Calculated properties

At the r2SCAN+SOC level, a neutral Zr vacancy (site 1 of 2) in Zr3N2 (Immm) (35-atom cell, Zr-rich) shows a formation energy E_f of 3.76 eV.
According to PBEsol+DMFT, F on the O site (F_O) (2-fold site) in MnHfAs2O8 (I-4m2) (1 in 24) (remark: not the ground state) has a max. long-lived d moment (PM state) of 4.865 μ_B and an instantaneous d-shell moment (maximum over sites) of 4.879 μ_B.
At the LAK level, a neutral As vacancy defect (Vac_As) in AlB3P3As (Pm) (32-atom cell) shows a net spin magnetic moment per cell of 0.927 μ_B and a maximum local spin moment of 0.290 μ_B.
At the PBEsol level, H on the O site (H_O) (5-fold site) in lanthanum iron oxide (LaFeO3) (Pnma) (1 in 24) shows a lattice parameter a of 5.402 Å, a lattice parameter b of 7.515 Å, a c lattice constant of 5.468 Å, a ⟨dNN⟩ (dopant site, 2-fold coordination) of 1.793 Å and a per-atom volume change ΔV/V0 of -0.280 %.
As measured, bulk Cu2SiS3 (phase not stated) has a band gap of 2.56 eV. At the HSE12s level, a (010) slab of Cu2SiS3 (Fdd2) (5.5 Å film) shows a calculated band gap of 1.28 eV.
At the rev-vdW-DF2 level, a neutral Cd vacancy defect (Vac_Cd) in Yb2CdS4 (I4_1/amd) (28-atom cell, from the pure elements) (remark: doubtful: it includes the strain energy of another functional's geometry) shows a formation energy E_f of 3.91 eV.
According to HSE06, Zn on the Ga site (Zn_Ga) (site 2 of 3) in Y2RuNi3Ga4 (P-4m2) (1 in 16) has a substitutional energy of 0.70 eV.
At the PBEsol+DMFT level, a (010) slab of barium vanadium trisulfide (BaVS3) (Cmc2_1) (11.4 Å film) shows a max. long-lived d moment (PM state) of 0.926 μ_B, an instantaneous d-shell moment (maximum over sites) of 1.895 μ_B and a quasiparticle mass enhancement of 1.906.
According to r2SCAN, the (001) surface of CuZn2P2O8 (P-1) (6.1 Å film) has a net spin moment of 0.08 μ_B/atom.
According to r2SCAN, W on the Cd site (W_Cd) in cadmium diphosphide (CdP2) (Pna2_1) (1 in 8) has a lattice parameter a of 9.846 Å, a lattice parameter b of 5.385 Å, a c lattice constant of 5.159 Å, a ⟨dNN⟩ (dopant site, 4-fold coordination) of 2.367 Å and a per-atom volume change ΔV/V0 of -2.557 %.
According to WC, a neutral Li vacancy in LiHSe (Cc) (72-atom cell) (remark: doubtful: the moment doesn't fit the electron count, so bands are partly filled on this k-mesh) has a calculated largest energy gap near the Fermi level of 2.749 eV and a calculated energy separation between the highest filled and lowest empty states of 0.000 eV.
At the SevenNet-0 (machine-learned potential) level, Sc3FeAg2 (Cmmm) shows a Γ-point frequency of the computational cell's topmost phonon branch of 229.9 cm^-1.
At the HSE06 level, a (110) slab of Ca2Ge3O8 (C2/m) (5.1 Å film) shows an average nearest-neighbor distance of 1.833 Å, a slab thickness between the outermost nuclei of 4.927 Å and a shortest interatomic contact of 1.692 Å.
At the MVS level, a (100) slab of Fe2Co2Al7 (C2/m) (8.9 Å film) (remark: doubtful) shows a spin polarisation near the Fermi level of -47.72 %.
At the r2SCAN level, a (100) slab of SrIrNiSb2 (P4/nmm) (9.1 Å film) shows a surface energy γ of 0.81 J m-2.
According to PBEsol, the (10-10) surface of Au3Ag3Al2 (P-62m) (6.3 Å film) has a surface energy γ of 1.22 J m-2.
According to r2SCAN, Ni substituting for Mn (3-fold site) in Mn6B2Si (Immm) (1 in 24) (remark: doubtful: the cells may be in different spin or electronic states, so their differences needn't come from the stated change) has a net spin magnetic moment per cell of 38.56 μ_B.
According to HSE06, Ba on the La site (Ba_La) in La2Pt4AlGe3 (P-4m2) (1 in 8) has a mean density of states in a window of roughly ±0.4 eV centred on EF of 0.423 states/eV per atom.
At the HSE06 level, F on the C site (F_C) (site 2 of 2) in Ta4AlC3 MAX phase (4.17% F) shows a mean density of states in a window of roughly ±0.4 eV centred on EF of 0.251 states/eV per atom.
According to r2SCAN, USbAs (P4/nmm) has a calculated band gap of 0.00 eV.
According to PET-OMat-S (machine-learned potential), ordered Ga0.75Al0.25P0.5Sb0.375As0.125 (Cm) has a mean atomic volume of 24.3 Å³/atom.
At the r2SCAN level, a neutral Bi-on-Mo antisite (Bi_Mo) (5-fold site) in CuBiMo2O8 (P1) (36-atom cell) shows an average outward movement of the atoms coordinating the defect site of 0.347 Å and a largest displacement of a host atom of 1.006 Å.
According to TM, a sheet of 3R-Lu2CCl2 (1 layer) has an E_vac − E_CBM of 4.75 eV.
At the PBEsol level, a neutral Ni vacancy (next to 4 Ag, 4 Co and 4 Ni) in Co4Ni3Ag (P-4m2) (32-atom cell, from the pure elements) shows a formation energy E_f of 1.00 eV.